Formula	Space group	Case	Method	Remark	Result
Nb2CN	R-3m, No. 166	neutral missing carbon atom (v_C), 28-site supercell	DFT-PBEsol	-	average outward displacement of the defect's nearest neighbors 0.011 Å; max. displacement of host atoms 0.045 Å
MgZn3O4	Amm2	Cu substituting for Zn (site 1 of 2), 1 in 12	DFT-PBE	-	lattice parameter a 3.284 Å; unit-cell parameter b 6.566 Å; length of lattice vector c 9.131 Å; average distance from the dopant site to its 4 nearest neighbors 2.010 Å; ΔV_atom/V_atom -0.181 %
AlVC2	P6_3mc, No. 186	nitrogen at the carbon position (N_C) (next to 1 Al and 3 V), x_N = 6.25%	DFT-PBE	doubtful	total spin moment per cell 0.250 Bohr magnetons; largest single-site spin moment (m_max) 0.070 Bohr magnetons
Sb	C2/m	Sn substituting for Sb, under -1% of biaxial strain in the (10-10) plane, 3.12% Sn	DFT-PBE	-	lattice parameter a 7.606 Å; unit-cell parameter b 4.335 Å; length of lattice vector c 4.572 Å; average distance from the dopant site to its 3 nearest neighbors 2.972 Å; ΔV_atom/V_atom -0.518 %